Simulation summary

* α-cristobalite SiO2(101) with 4.9 single silanols per nm², reaction Mg-O-H* + Sn(NMe2)4 → Mg-O-Sn(NMe2)3* + HNMe2 (next cycle's ligand exchange; following O-H* + MgCp2 → O-Mg(C5H5)* + CpH and then O-Mg(C5H5)* + H2O → O-Mg(OH)* + CpH; the grafted Mg is bonded to two O and one OH of the surface), 1.63 nm² cell: HSE06-D3(BJ)//r2SCAN+rVV10 (remark: not checked against measurements; includes a rearrangement of the surface; the reference surface relaxed to a lower form; the starting fragment isn't quite the equation's) E(pre-reaction complex) − E(surface) − E(gas-phase reactant) -2.03 eV
* H-terminated Si(001)-(2×1) with rebonded SB steps, reaction SiH3(g) + H* → SiH4(g) (abstraction by a radical) at a surface Si atom that is rebonded to a step, 4.73 nm² slab cell: RPBE//r2SCAN+rVV10 (remark: not checked against measurements; the surface has already gained unpaired spins) adsorption energy before reaction, E(adsorbed) − E(separated) -0.07 eV